{"compound": "tetragonal Ag2MgSe4Sn", "space_group": "I-42m", "system": "ε_biax = -0.75% in the (110) plane", "method": "vdW-DF2", "calculated band gap [eV]": 0.0}
{"compound": "monoclinic Br", "space_group": "C2/m", "method": "DFT (r2SCAN)", "calculated minimum direct energy gap [eV]": 0.595}